Simulation summary

MACE-MPA-0 (machine-learned potential) predicts that Zr3SnO8 [P-43m] has a bulk modulus of 220 GPa.